DFT results

With rev-vdW-DF2, we obtain for the reaction Ir(EtCp)(cod)(g) + 1/2 CH3OH(g) → Ir(s) + cod(g) + EtCpH(g) + 1/2 HCHO(g) (EtCpH: 1-ethylcyclopentadiene, cod: 1,5-cyclooctadiene) (remark: this method missed its lab check, putting depositions too far uphill) an electronic reaction energy of 0.48 eV, a reaction free energy with each gas at 1 bar (200 °C) of -0.58 eV, a reaction free energy with each gas at 1 bar (300 °C) of -0.79 eV and a reaction free energy with each gas at 1 bar (400 °C) of -0.99 eV. Calculations on the reaction Ni(Me-amd)2(g) + 11 AlH(CH3)2(g) → NiAl3(s) + 2 Al(Me-amd)(CH3)2(g) + 6 Al(CH3)3(g) + 11/2 H2(g) (Me-amd: N,N'-dimethylacetamidinate) with optB88-vdW//rev-vdW-DF2 (remark: this method missed its lab check, putting depositions too far uphill) yield an electronic reaction energy of -10.13 eV, a reaction free energy with each gas at 1 bar (200 °C) of -9.49 eV, a reaction free energy with each gas at 1 bar (300 °C) of -9.42 eV and a reaction free energy with each gas at 1 bar (400 °C) of -9.35 eV. Calculations on the reaction [Al(CH3)2Cl]2(g) + 1/3 [CuI]3(g) → Cu(s) + Al(CH3)2I(g) + Al(CH3)Cl2(g) + CH3(g) with rev-vdW-DF2 (remark: this method missed its lab check, putting depositions too far uphill) yield an electronic reaction energy of 2.29 eV, a reaction free energy with each gas at 1 bar (200 °C) of 0.86 eV, a reaction free energy with each gas at 1 bar (300 °C) of 0.59 eV and a reaction free energy with each gas at 1 bar (400 °C) of 0.33 eV. With rev-vdW-DF2, we obtain for the reaction Ti(C6H6)2(g) + 2 SiH2I2(g) → TiSi2(s) + C6H6(g) + 3 C2H2(g) + 2 H2(g) + 4 I(g) (remark: this method missed its lab check, putting depositions too far uphill) an electronic reaction energy of 12.36 eV, a reaction free energy with each gas at 1 bar (200 °C) of 7.86 eV, a reaction free energy with each gas at 1 bar (300 °C) of 6.98 eV and a reaction free energy with each gas at 1 bar (400 °C) of 6.10 eV. Calculations on the reaction CoCp2(g) + 2/3 Si3H8(g) → CoSi2(s) + 5 C2H2(g) + 8/3 H2(g) with optB88-vdW//rev-vdW-DF2 (remark: this method missed its lab check, putting depositions too far uphill) yield an electronic reaction energy of 8.20 eV, a reaction free energy with each gas at 1 bar (200 °C) of 3.63 eV, a reaction free energy with each gas at 1 bar (300 °C) of 2.79 eV and a reaction free energy with each gas at 1 bar (400 °C) of 1.93 eV. Calculations on the reaction 5 TaF5(g) + 10.16 SiHCl3(g) + 11.97 H2(g) → Ta5Si3(s) + 60/17 SiF4(g) + 3.627 SiHF3(g) + 518/17 HCl(g) with r2SCAN+rVV10//rev-vdW-DF2 (remark: this method missed its lab check, putting depositions too far uphill) yield an electronic reaction energy of 13.28 eV, a reaction free energy with each gas at 1 bar (200 °C) of 6.91 eV, a reaction free energy with each gas at 1 bar (300 °C) of 5.56 eV and a reaction free energy with each gas at 1 bar (400 °C) of 4.23 eV. Calculations on the reaction MoCp(CO)2(NO)(g) + 7/2 O3(g) → Mo(s) + 4 CO2(g) + 3 CO(g) + 1/2 N2(g) + 5/2 H2O(g) with optB88-vdW//rev-vdW-DF2 (remark: this method missed its lab check, putting depositions too far uphill) yield an electronic reaction energy of -25.08 eV, a reaction free energy with each gas at 1 bar (200 °C) of -28.85 eV, a reaction free energy with each gas at 1 bar (300 °C) of -29.63 eV and a reaction free energy with each gas at 1 bar (400 °C) of -30.40 eV. Calculations on the reaction Zr(N(CH3)2)4(g) + 2 SiH4(g) → ZrSi2(s) + 4 CH3NCH2(g) + 6 H2(g) with r2SCAN+rVV10//rev-vdW-DF2 (remark: this method missed its lab check, putting depositions too far uphill) yield an electronic reaction energy of 4.78 eV, a reaction free energy with each gas at 1 bar (200 °C) of -0.21 eV, a reaction free energy with each gas at 1 bar (300 °C) of -1.09 eV and a reaction free energy with each gas at 1 bar (400 °C) of -1.98 eV. Calculations on the reaction WOCl4(g) + CO(g) → W(s) + CO2(g) + 2 Cl2(g) with optB88-vdW//rev-vdW-DF2 (remark: this method missed its lab check, putting depositions too far uphill) yield an electronic reaction energy of 4.30 eV, a reaction free energy with each gas at 1 bar (200 °C) of 3.82 eV, a reaction free energy with each gas at 1 bar (300 °C) of 3.72 eV and a reaction free energy with each gas at 1 bar (400 °C) of 3.62 eV. With optB88-vdW//rev-vdW-DF2, we obtain for the reaction 3 MoBr4(g) + 13 SiCl4(g) + 8 H2(g) -> Mo3Si(s) + 12 SiBrCl3(g) + 16 HCl(g), per formula unit of Mo3Si (remark: this method missed its lab check, putting depositions too far uphill) an electronic reaction energy of 6.18 eV, a reaction free energy with each gas at 1 bar (200 °C) of 2.92 eV, a reaction free energy with each gas at 1 bar (300 °C) of 2.22 eV and a reaction free energy with each gas at 1 bar (400 °C) of 1.53 eV. With rev-vdW-DF2, we obtain for the reaction Ni(acac)2(g) + 1/2 Si2H6(g) → NiSi(s) + 2 Hacac(g) + 1/2 H2(g) (Hacac: acetylacetone (enol), acac: acetylacetonate) (remark: this method missed its lab check, putting depositions too far uphill) an electronic reaction energy of -1.82 eV, a reaction free energy with each gas at 1 bar (200 °C) of -2.47 eV, a reaction free energy with each gas at 1 bar (300 °C) of -2.62 eV and a reaction free energy with each gas at 1 bar (400 °C) of -2.76 eV. Calculations on the reaction Ru(dmbd)(CO)3(g) + 5/4 CH3OH(g) → Ru(s) + 5/4 dmbd(g) + 3/2 CO2(g) + 5/4 HCHO(g) (dmbd: 2,3-dimethylbutadiene) with RPBE//rev-vdW-DF2 (remark: this method missed its lab check, putting depositions too far uphill) yield an electronic reaction energy of 0.33 eV, a reaction free energy with each gas at 1 bar (200 °C) of -0.84 eV, a reaction free energy with each gas at 1 bar (300 °C) of -1.05 eV and a reaction free energy with each gas at 1 bar (400 °C) of -1.26 eV. Calculations on the reaction MoCl5(g) + H2(g) + NH3(g) → MoN(s) + 5 HCl(g) with RPBE//rev-vdW-DF2 (remark: this method missed its lab check, putting depositions too far uphill) yield an electronic reaction energy of 0.85 eV, a reaction free energy with each gas at 1 bar (200 °C) of -0.58 eV, a reaction free energy with each gas at 1 bar (300 °C) of -0.82 eV and a reaction free energy with each gas at 1 bar (400 °C) of -1.05 eV. Calculations on the reaction Co(tmeda)Cl2(g) + 2 AlH3(N(CH3)3)(g) → Co(s) + 2 AlCl(g) + CH3N(CH3)CHCHN(CH3)CH3(g) + 2 N(CH3)3(g) + 4 H2(g) (tmeda: tetramethylethylenediamine) with r2SCAN+rVV10//rev-vdW-DF2 (remark: this method missed its lab check, putting depositions too far uphill) yield an electronic reaction energy of 4.28 eV, a reaction free energy with each gas at 1 bar (200 °C) of -0.07 eV, a reaction free energy with each gas at 1 bar (300 °C) of -0.87 eV and a reaction free energy with each gas at 1 bar (400 °C) of -1.68 eV. With RPBE//rev-vdW-DF2, we obtain for the reaction Sc(Me-amd)3(g) + SiH3N(CH3)2(g) → ScSi(s) + CH3NCH2(g) + 3 C2H4(g) + 6 HCN(g) + 13/2 H2(g) (Me-amd: N,N'-dimethylacetamidinate) (remark: this method missed its lab check, putting depositions too far uphill) an electronic reaction energy of 13.12 eV, a reaction free energy with each gas at 1 bar (200 °C) of 1.48 eV, a reaction free energy with each gas at 1 bar (300 °C) of -0.55 eV and a reaction free energy with each gas at 1 bar (400 °C) of -2.59 eV. With optB88-vdW//rev-vdW-DF2, we obtain for the reaction 2 Ni(Me-amd)2(g) + SiH3CH3(g) → Ni2Si(s) + 4 CH3NC(CH3)NCH2(g) + 7/2 H2(g) + CH3(g) (Me-amd: N,N'-dimethylacetamidinate) (remark: this method missed its lab check, putting depositions too far uphill) an electronic reaction energy of 4.27 eV, a reaction free energy with each gas at 1 bar (200 °C) of -0.18 eV, a reaction free energy with each gas at 1 bar (300 °C) of -0.95 eV and a reaction free energy with each gas at 1 bar (400 °C) of -1.72 eV. With RPBE//rev-vdW-DF2, we obtain for the reaction 2 MoOCl4(g) + 2 SiH3CH3(g) → MoSi2(s) + MoO2Cl2(g) + 3 Cl2(g) + 3 H2(g) + 2 CH3(g) (remark: this method missed its lab check, putting depositions too far uphill) an electronic reaction energy of 8.75 eV, a reaction free energy with each gas at 1 bar (200 °C) of 5.43 eV, a reaction free energy with each gas at 1 bar (300 °C) of 4.82 eV and a reaction free energy with each gas at 1 bar (400 °C) of 4.21 eV.